Calculated properties

Q: What does DFT (r2SCAN) give for a Re dopant on a Ce site (Re(Ce)) in ceria (CeO2) (remark: this charge state isn't settled)?
A: The Bader charge of the Re atom (defect charge +3) is 3.06 e, the Bader charge of the Re atom (defect charge +2) is 2.86 e, the Bader charge of the Re atom (defect charge +1) is 2.63 e and the Bader charge of the Re atom (defect charge -1) is 2.52 e.

Task: estimate the r2SCAN+rVV10 result for a Re dopant on a Cd site (Re(Cd)) in zinc blende CdTe (F-43m) (remark: this charge state isn't settled).
Answer: Bader charge of the Re atom (defect charge +2) 0.47 e